Simulation summary

Task: estimate the PBE result for 14H-SiC [P3m1] (+1.5% biaxial strain in the (10-10) plane).
Answer: E_strained − E_unstrained 7.579 meV atom⁻¹ and mean in-plane stress σ_∥ (positive = tensile) 7.604 GPa

Q: What does PBEsol give for nitratine (NaNO3) [R-3c] (-0.75% biaxial strain in the (0001) plane)?
A: The E_strained − E_unstrained is 0.421 meV atom⁻¹ and the mean in-plane stress σ_∥ (positive = tensile) is -0.486 GPa.

Q: What does PBE give for TaWMo2Si8 [I-4m2] (+2% biaxial strain in the (001) plane)?
A: The E_strained − E_unstrained is 14.59 meV atom⁻¹ and the mean in-plane stress σ_∥ (positive = tensile) is 8.206 GPa.

Task: estimate the PET-MAD-S 1.6+D3(BJ) (machine-learned potential) result for ordered GaTe0.5Se0.5 [P6_3mc] (+1.5% biaxial strain in the (0001) plane).
Answer: E_strained − E_unstrained 3.628 meV atom⁻¹ and mean in-plane stress σ_∥ (positive = tensile) 1.399 GPa

Q: What does PET-OMat-S (machine-learned potential) give for cubic SrTiO3 [Pm-3m] (+1.5% biaxial strain in the (001) plane)?
A: The E_strained − E_unstrained is 5.712 meV atom⁻¹ and the mean in-plane stress σ_∥ (positive = tensile) is 4.809 GPa.

Q: What does MACE-MPA-0+D3(BJ) (machine-learned potential) give for ordered W0.5Mo0.5S2 [P-6m2] (+1% biaxial strain in the (0001) plane)?
A: The E_strained − E_unstrained is 3.683 meV atom⁻¹ and the mean in-plane stress σ_∥ (positive = tensile) is 3.223 GPa.

Q: What does PBE give for Zn2SnGeO6 [R3] (-2% biaxial strain in the (0001) plane)?
A: The E_strained − E_unstrained is 10.77 meV atom⁻¹ and the mean in-plane stress σ_∥ (positive = tensile) is -7.762 GPa.

Task: estimate the SevenNet-l3i5 (machine-learned potential) result for NbPb2ScO6 [Pmm2] (-3% biaxial strain in the (010) plane).
Answer: E_strained − E_unstrained 16.49 meV atom⁻¹ and mean in-plane stress σ_∥ (positive = tensile) -6.581 GPa

Q: What does LDA give for MoW3S2Se6 [Pm] (-1.5% uniaxial strain along [010])?
A: The E_strained − E_unstrained is 2.866 meV atom⁻¹ and the σ (uniaxial, tension positive) is -3.267 GPa.

Task: estimate the MEAM (force field) result for CoFe4 [Fmmm] (-1.5% uniaxial strain along [100]).
Answer: E_strained − E_unstrained 0.998 meV atom⁻¹ and σ (uniaxial, tension positive) -1.851 GPa

Q: What does SevenNet-0 (machine-learned potential) give for MoNbN2 [P-6m2] (+2% biaxial strain in the (0001) plane)?
A: The E_strained − E_unstrained is 10.06 meV atom⁻¹ and the mean in-plane stress σ_∥ (positive = tensile) is 6.625 GPa.

Task: estimate the PBE result for ordered Mg0.5Cd0.5 [P3m1] (+1.5% biaxial strain in the (0001) plane) (remark: doubtful).
Answer: E_strained − E_unstrained 1.977 meV atom⁻¹